First-principles data

When the Ge_{Y}–Ge_{Y} pair in cubic yttrium oxide (Y site (6 × O, 2.25–2.33 Å), q = +2) is calculated with DFT (r2SCAN) (remark: such values missed their lab check, which had only other elements), the initial-state Y 3d BE shift vs. pristine bulk (one atom at 3.1 Å from the defect center, lower-valued of 2 distinct environments there) is 0.60 eV, the Y 3d BE shift vs. defect-free bulk in the initial-state approximation (single atom 3.1 Å from the defect centre, higher-valued of 2 environments at this distance) is 0.89 eV, the Y 3d EB(defective) − EB(pristine) in the initial-state picture for an atom 4.7 Å from the defect centre is 0.30 eV and the Y 3d EB(defective) − EB(pristine) in the initial-state picture for an atom 5.4 Å from the defect centre is 0.19 eV.